DFT results

[DFT-r2SCAN] intermetallic IrZn3 [#139]: bulk modulus = 168 GPa
[DFT-r2SCAN] niobium germanide NbGe [#71]: bulk modulus = 155 GPa
[DFT-r2SCAN] titanium palladium oxide Ti3PdO [#140] (remark: the magnetic order is undecided): largest atomic moment = 0.39 μB, magnetisation = 0.23 T, size of the spin polarisation at Fermi level = 18 %, lead of parallel spins over the best other order = 4 meV per magnetic atom
[DFT-r2SCAN] KLaGeS4 [#4]: density = 3.31 g/cm³, energy above competing phases = -35 meV/atom, cohesive energy = 4.43 eV/atom